Calculated properties

- monoclinic HfO2 (P21/c), pair made of Hf-site Si and Hf-site Sc (Si_Hf–Sc_Hf), defect charge -2, C1 point symmetry: RPBE at r2SCAN's lattice ⟨d(Si–O)⟩ over 3 O neighbors of the defect Si 1.692 Å